Computed values

formula; symmetry; case; functional; electron work function [eV]
Bi3La; -; (100) slab, film thickness ca. 9 Å, Miller indices {110} referred to the underlying tetragonal lattice; DFT-PBEsol; 3.65
ScPt2Si; Cmcm; (110) surface, 6.9 Å film; DFT (LDA); 5.27